Simulation summary

formula  method  closest atomic contact across the interface [angstrom]  dipole potential step across the interface [eV]
Si (111) with a Ti₄O₅ (101) overlayer  r²SCAN+rVV10  2.50  -1.27
CaBr₂ (110) with a PrH₂ (110) overlayer  r²SCAN+rVV10  2.83  -1.21
MnO (100) with a TbTe (100) overlayer  r²SCAN+rVV10  2.38  1.11
TiNb₃O₆ (11-20) with a HfH₂ (112) overlayer  r²SCAN+rVV10  2.00  -1.31
Pm-3n W(111) on P63mc InN(0001)A  r²SCAN+rVV10  1.92  1.45
C2/m CuAl(001) on P4/nmm BaHfN2(001)  r²SCAN+rVV10  1.95  3.58
SrBi₂Ta₂O₉ (100) with an AgAuF₄ (100) overlayer  r²SCAN+rVV10  2.37  -0.0714
K₂O (111) with an Ag (111) overlayer  r²SCAN+rVV10  3.21  2.37